Simulation summary

Formula & Space group & Method & Mean free path of electrons at 300 K [nm] \\
\hline
CuS & P-3m1 & phonons alone in PBEsol, at 300 K & 6.1 \\
Pd$_{4}$Cu$_{3}$Zn & Im$\bar{3}$m & phonons alone in PBEsol, at 300 K & 52.5 \\
fcc yttrium dihydride & - & phonons alone in r²SCAN, at 300 K & 9.5 \\
CaRh$_{2}$Si$_{2}$ & I4/mmm & phonons alone in r²SCAN, at 300 K & 15.7 \\
β-magnesium silver antimonide & P4/nmm & phonons alone in PBEsol, at 300 K & 10.6 \\
PbZrS$_{2}$ & P6$_{3}$/mmc & phonons alone in PBEsol, at 300 K & 4.2 \\
YCdPb & I4/mmm & phonons alone in PBEsol, at 300 K & 12.9 \\
BaAuSn3 & I4mm & phonons alone in PBEsol, at 300 K & 12.2 \\